When Sr on the La site (site 3 of 5) in AlIn$_3$La$_{12}$ (P4/mmm) (sublattice concentration 1/24) is calculated with DFT-PBEsol, the DOS within ~0.4 eV of E$_F$ is 1.191 states/eV per atom.